At the r²SCAN level, NpTi2O6 [C2/m] shows an electron effective mass m* of 14.00 m₀. According to r²SCAN, Bi5Ru2O12 [C2/m] has an electron effective mass m* of 2.50 m₀. According to r2SCAN+rVV10, B3N3H3F3 [R-3c] has an electron effective mass m* of 0.58 m₀. According to r²SCAN, Li2CuCl3 [Imm2] has an electron effective mass m* of 0.46 m₀. At the r2SCAN+U+rVV10 level, RbTl2CrBr6 [R-3] shows an electron effective mass m* of 2.60 m₀. At the r2SCAN+U level, MnIn2SnO6 [R3] shows an electron effective mass m* of 0.24 m₀. At the r2SCAN+U level, TlNi3O6 [C2/m] shows an electron effective mass m* of 1.60 m₀. At the r2SCAN+rVV10 level, C22H18Cu4I4N4S2 [P-1] shows an electron effective mass m* of 21.00 m₀. According to r²SCAN, NaZnO [C2/m] has an electron effective mass m* of 0.57 m₀. At the r²SCAN level, Sc11Nb3O24 [P1] shows an electron effective mass m* of 12.00 m₀. According to r2SCAN+rVV10, C16H18Cl2N2O10Pd [P-1] has an electron effective mass m* of 4.40 m₀. At the r2SCAN+rVV10 level, Sr2TeI2 [P-3m1] shows an electron effective mass m* of 0.51 m₀. According to r2SCAN+rVV10, AuSeO3 [P-1] has an electron effective mass m* of 2.30 m₀. At the r2SCAN+rVV10 level, Rb2PbU3S8 [R3m] shows an electron effective mass m* of 3.30 m₀. According to r²SCAN, Bi6NpO12 [R-3] has an electron effective mass m* of 5.70 m₀. According to r2SCAN+rVV10, Tl3Tm2YS6 [C2/m] has an electron effective mass m* of 0.89 m₀. According to r2SCAN+rVV10, KSr2Cd2Sb3 [Pnma] has an electron effective mass m* of 0.27 m₀. At the r2SCAN+rVV10 level, Cs2Ag2HfTe4 [C222] shows an electron effective mass m* of 0.55 m₀. At the r2SCAN+rVV10 level, Re2O7 [P212121] shows an electron effective mass m* of 6.20 m₀. At the r²SCAN level, Y4N2S3 [C2/c] shows an electron effective mass m* of 1.50 m₀. At the r2SCAN+rVV10 level, C15H14O5 [P21] shows an electron effective mass m* of 13.00 m₀. At the r2SCAN+rVV10 level, RbSrErBr6 [P-31c] shows an electron effective mass m* of 4.70 m₀. At the r2SCAN+rVV10 level, CsSr2PaS5 [Immm] shows an electron effective mass m* of 4.80 m₀. According to r2SCAN+rVV10, C7H4OBr2 [P21/m] has an electron effective mass m* of 4.00 m₀. According to r2SCAN+rVV10, Rb2Li2PuSe4 [C2/m] has an electron effective mass m* of 6.60 m₀. According to r2SCAN+rVV10, C6H9Br2IN2 [P-1] has an electron effective mass m* of 8.90 m₀. At the r2SCAN+rVV10 level, HgAlCl4 [P-1] shows an electron effective mass m* of 1.80 m₀. At the r2SCAN+rVV10 level, SrCa2P2 [P-3m1] shows an electron effective mass m* of 0.81 m₀. According to r2SCAN+rVV10, BaGa2GeSe6 [P1] has an electron effective mass m* of 0.92 m₀. According to r2SCAN+U, CsRbWF6 [P-31c] has an electron effective mass m* of 44.00 m₀. At the r2SCAN+rVV10 level, Cs2PbBr6 [Fm-3m] shows an electron effective mass m* of 0.27 m₀. According to r2SCAN+U, Mn3Cr2V(PO4)6 [P1] has an electron effective mass m* of 1.80 m₀.